According to r²SCAN, CaGd2O4 (Fd-3m) has an E_form of -3.50 eV per atom.